* amorphous gallium zinc oxide with an atomic Ga:Zn ratio of 2:1, Ga atom (bonded to 4 O; 2.53 Å from the defect) at an O vacancy (charge +2; the missing O was bonded to 3 Ga; nearest metals Ga at 2.5 Å, Ga at 3.3 Å, Zn at 3.3 Å, Zn at 3.4 Å and Ga at 3.5 Å): r2SCAN (remark: not checked against measurements; a learned potential made the glass; includes a lasting rearrangement of the glass; without the cell's charged background, about 0.2 eV higher per unit of positive charge; with the core hole its sign may differ) Ga 1s binding energy shift without final-state effects, relative to the Ga average in the defect-free film 0.30 eV, defect-induced initial-state shift in the Ga 1s binding energy of the same atom 0.31 eV
* amorphous gallium zinc oxide with an atomic Ga:Zn ratio of 5:1, Ga atom (bonded to 4 O; 2.25 Å from the defect) at an O vacancy (charge +2; the missing O was bonded to 3 Ga; nearest metals Ga at 2.3 Å, Ga at 2.3 Å, Ga at 2.9 Å, Ga at 3.0 Å and Zn at 3.3 Å): r2SCAN (remark: not checked against measurements; a learned potential made the glass; includes a lasting rearrangement of the glass; without the cell's charged background, about 0.2 eV higher per unit of positive charge; with the core hole its sign may differ) Ga 1s binding energy shift without final-state effects, relative to the Ga average in the defect-free film 0.60 eV, defect-induced initial-state shift in the Ga 1s binding energy of the same atom 0.56 eV
* amorphous gallium zinc oxide with an atomic Ga:Zn ratio of 1:5, Ga atom (bonded to 4 O; 3.84 Å from the defect) at an O vacancy holding two H (charge 0; as two H on metals; the missing O was bonded to 1 Ga and 3 Zn; nearest metals Ga at 1.8 Å, Zn at 2.0 Å, Zn at 2.7 Å, Zn at 2.8 Å and Zn at 3.1 Å): r2SCAN (remark: not checked against measurements; a learned potential made the glass; with the core hole its sign may differ) Ga 1s binding energy shift without final-state effects, relative to the Ga average in the defect-free film -0.23 eV, defect-induced initial-state shift in the Ga 1s binding energy of the same atom -0.15 eV
* non-crystalline In–Ga–Zn oxide with [In]:[Ga]:[Zn] = 1:2:1, Ga atom (bonded to 4 O; 3.94 Å from the defect) at an O vacancy with one H 3.5 Å away (charge -1; as H on metal; the missing O was bonded to 1 In and 2 Ga; the metals nearest to the vacant site are In at 1.5 Å, Ga at 1.7 Å, In at 2.6 Å, Ga at 2.9 Å and Ga at 3.2 Å): r2SCAN (remark: not checked against measurements; a learned potential made the glass; metals trap two of the electrons, and in HSE06 such forms are almost never as stable as charge +1; without the cell's charged background, about 0.2 eV higher per unit of positive charge; with the core hole its sign may differ) Ga 1s binding energy shift without final-state effects, relative to the Ga average in the defect-free film -0.14 eV, defect-induced initial-state shift in the Ga 1s binding energy of the same atom 0.09 eV